The complex formed by Li at an interstitial site and Ga-site Be in beta-Ga2O3 in C2/m, No. 12 (0 charge state, 4-fold coordinated Ga site, Cs symmetry) was studied in r2SCAN, where its mean separation of the defect's beryllium atom from 3 neighbouring oxygen atoms equals 1.566 angstrom, its minimum Li-O bond distance at the defect site equals 1.775 angstrom and its total magnetic moment (spin contribution) equals 0 Bohr magnetons.